Simulation summary

| compound | space group | system | functional | remark | result |
|---|---|---|---|---|---|
| H-terminated InN(000$\bar{1}$) | - | reaction AlCH3(g) + H* → AlH(CH3)* (insertion in a surface bond) at a surface N atom, H on three top atoms in four, 1.30 nm² cell | rev-vdW-DF2//r2SCAN+rVV10 | not checked against measurements | transition-state energy relative to the adsorbed state 1.74 eV; transition-state energy relative to the separated reactants -0.83 eV; activation energy of the reverse reaction 1.72 eV |
| alpha-Al2O3 | R-3c | Ga on Al's site next to interstitial O, charge -1, spin 1/2, about C1 symmetry, nucleus: Al with 7 O at 1.86 to 2.15 Å, 1.98 Å from the atom with the most spin, mean of 2 alike | DD-PBE0 on HSE06 geometries | this charge is never the stable one | ²⁷Al quadrupolar coupling constant 2.26 MHz; site spin magnetisation (Voronoi-cell integration) -0.009 electrons |
| amorphous In-Ga mixed oxide with a molar In-to-Ga ratio of 1:1 | - | O atom (bonded to 4 In; 3.28 Å from the defect) at an O vacancy (charge 0; the missing O was bonded to 3 In and 1 Ga; nearest metals Ga at 1.6 Å, In at 2.1 Å, In at 2.3 Å, In at 2.6 Å and In at 3.2 Å) | HSE06 on r2SCAN geometries | such values missed their lab check; a learned potential made the glass; the sign means little, as η is near 1 | oxygen-17 quadrupolar coupling C_Q -3.06 MHz |
| amorphous In-Zn mixed oxide with a molar In-to-Zn ratio of 2:1 | - | O atom (bonded to 4 In; 2.82 Å from the defect) at an O vacancy with one H 3.1 Å away (charge -1; as H on metal; the missing O was bonded to 3 In; the metals nearest to the vacant site are In at 1.5 Å, In at 2.1 Å, In at 2.4 Å, Zn at 2.4 Å and In at 3.6 Å) | HSE06 on r2SCAN geometries | such values missed their lab check; a learned potential made the glass; it may ionize in a larger cell; metals trap two of the electrons, and in HSE06 such forms are almost never as stable as charge +1; includes a lasting rearrangement of the glass | oxygen-17 quadrupolar coupling C_Q 1.87 MHz |
| rearranged form of amorphous SiO2 with F | - | one impact of a neutral 35 eV Ar atom, incident along the normal, aimed at a point 0.1 Å from the highest Si atom, on a line that passes 0.89 Å from F 0.8 Å above the top and 0.10 Å from Si 0.4 Å below the top, slab at 0 K, depths below the host's highest atom, negative above it | r2SCAN molecular dynamics | one trajectory, not a mean; a learned potential made the glass | potential energy gain after 1 fs -0.01 eV; potential energy gain after 6 fs 0.11 eV; potential energy gain after 11 fs 1.57 eV; potential energy gain after 16.4 fs 7.98 eV; potential energy gain after 17.5 fs 9.09 eV; potential energy gain after 23.9 fs 7.00 eV |
| transition state of the gas-phase ligand exchange TiCpCl3 + AlCl3 → TiCl4 + AlCpCl2 | - | singlet path | ωB97X-D3(BJ) | - | breaking Ti–C bond length 2.31 Å; Ti-C Mayer bond order (breaking bond) 1.28; breaking Al–Cl bond length 2.14 Å; Al-Cl Mayer bond order (breaking bond) 0.94; length of the developing titanium–chlorine bond 2.74 Å; Mayer bond order of the forming Ti-Cl bond 0.39 |
| an O vacancy near the interface of amorphous Al2O3 on monolayer MoS2 | - | 1.5 Å into the amorphous Al2O3 from interface 1 | r2SCAN+rVV10 | one site in one model; one charge is only metastable; the same calculation in HSE06 missed its lab check | thermodynamic charge transition level ε(+1/0) relative to the valence band maximum of monolayer MoS$_{2}$ 1.94 eV |
| entrance complex for the Rh(CO)$_{4}$ + OH abstraction channel of the gas-phase O + RhH(CO)$_{4}$ reaction | - | triplet | PW6B95-D3(BJ)//ωB97X-D3(BJ) | not checked against measurements | enthalpy change from the free reactants at 298 K -47.4 kJ/mol |